Calculated properties

Formula  Symmetry  System  Functional  Remark  Result
gas-phase reaction ZnCl2 + H2S → ZnCl(SH) + HCl  -  -  PBE0-D3(BJ)  -  magnitude of the transition state's imaginary frequency 432 cm-1; S-H distance in the transition state (breaking bond) 1.749 Å; Zn-Cl distance in the transition state (breaking bond) 2.438 Å; Cl-H distance in the transition state (forming bond) 1.496 Å; Zn-S distance in the transition state (forming bond) 2.272 Å
the reaction cyclo[C(CH2CH3)(O)CHCHCHCH]* → cyclo[C(CH2CH3)(O)CHCCHCH]* + H* on Rh(211)  -  -  harmonic transition-state theory on rev-vdW-DF2  this method missed its lab check on barriers  log10 of the forward rate constant in s⁻¹ (200 °C) 5.8; log10 of the forward rate constant in s⁻¹ (300 °C) 7.1; log10 of the forward rate constant in s⁻¹ (400 °C) 8.0; log10 of the backward rate constant in s⁻¹ (300 °C, per site at unit coverages) 7.5
Ru(tmm)(CO)2 + N2H4 → Ru(NH2)2(tmm)(CO)2 (oxidative addition, gas phase)  -  tmm: trimethylenemethane  ωB97M-V//ωB97X-D3(BJ)  this method missed its lab check on transition metals' reaction enthalpies; a species has a lower, rearranged form  reaction enthalpy at 298 K 48.9 kJ/mol; Gibbs energy of reaction at 100 °C and 1 bar 98.4 kJ/mol; Gibbs energy of reaction at 200 °C and 1 bar 111.5 kJ/mol; Gibbs energy of reaction at 300 °C and 1 bar 124.1 kJ/mol; Gibbs energy of reaction at 400 °C and 1 bar 136.2 kJ/mol
reaction Al(C2H5)* → Al* + C2H5* on Al-terminated Al3Ti(110)  -  -  rev-vdW-DF2  this method puts whole depositions too far uphill  reaction energy (each species adsorbed separately) 0.48 eV
Mo(110) with adsorbed Al(CH3)2F  -  -  r2SCAN+rVV10//rev-vdW-DF2  the same calculation in rev-vdW-DF2 missed its lab check on binding energies; a pose with a barely broken bond is lower; some starts fell apart, so it may be short-lived  harmonic free energy of adsorption at 10 Pa (200 °C) -0.70 eV; harmonic free energy of adsorption at 10 Pa (300 °C) -0.42 eV; harmonic free energy of adsorption at 10 Pa (400 °C) -0.15 eV
wurtzite AlN  P63mc  C on N's site, net spin 0 μB at charge +5 and 1 μB at charge +4, in a metastable form at charge +4  DD-r2SCAN  it has rearranged away from the named sites; an unsure charge correction; such values missed their lab check  vertical emission energy if radiative (electron capture at charge +5) 4.62 eV; vertical photoionization energy (hole release from charge +5) 2.03 eV
gas-phase dissociation MoO(OEt)⁻ → Mo(OEt) + O⁻  -  -  ωB97M-V//ωB97X-D3(BJ)  not checked against measurements; unsure, as CCSD(T) disagrees  dissociation energy at 0 K 6.19 eV
Zr3Cu2Zn  Fd-3m  r2SCAN structure  r2SCAN  -  product ρλ of resistivity and mean free path (constant mean free path) 18.4 ×10⁻¹⁶ Ω m²
IGZO (InGaZnO4)  P2/m  vanadium atom occupying a gallium lattice site, ordered-cation model, N↑ − N↓ equivalent to 0 μB at q = +2 and 1 μB at q = +1  r2SCAN  such values missed their lab check  relaxation energy (charge +2, from the geometry of charge +1) 0.94 eV; Huang Rhys factor (charge +2, from the geometry of charge +1) 23; effective phonon energy (charge +2, along the +2/+1 configuration coordinate) 34 meV; effective phonon energy (charge +1, along the +2/+1 configuration coordinate) 33 meV
O vacancy in amorphous In–Ga–Zn–O with a cation ratio In:Ga:Zn of 1:2:1  -  mean over samples, EF = E_CBM, vs. ½O2  HISS  a learned potential made the glass; not checked against measurements  lowest formation energy plus long-range migration barrier (charge +2) 5.01 eV
wurtzite-type Al0.75Sc0.25N with yttrium substituted on 16.7% of the cation sites  -  (0001) film, 0% epitaxial strain, one Al28Sc12Y8N48 SQS supercell  r2SCAN+rVV10  not checked against measurements  lattice constant a 3.352 Å; lattice constant c 5.059 Å
Cl-adsorbed W(110) (θ = 7.1 Cl/nm², initially adsorbate-free surface)  -  0.85 nm² supercell  r2SCAN+rVV10  from a provisional projection  mean ICOHP of the intact back bonds to W before the modification (surface W bonded to 1 Cl of the added atoms) -2.60 eV; mean ICOHP of the intact back bonds to W after the modification (surface W bonded to 1 Cl of the added atoms) -2.53 eV